Calculated properties

Within r2SCAN, (Sc, Mo) co-doped monoclinic Hf₀.₅Zr₀.₅O₂ (P21/c) with 12.5% Sc and 6.25% Mo on the cation sites (unstressed, disorder represented by a single Hf₁₃Zr₁₃Sc₄Mo₂O₆₄ quasirandom cell) (remark: not checked against measurements) is found to have a ΔE relative to the polar Pca2_1 phase of -53.9 meV per formula unit.
Within PBEsol, antipolar orthorhombic (Pbca) ZrO2 with Se on 3.12% of the anion sites (relaxed lattice, Zr₃₂O₆₂Se₂ simulation cell) (remark: not checked against measurements) is found to have a ΔE relative to the polar Pca2_1 phase of -16.4 meV per formula unit.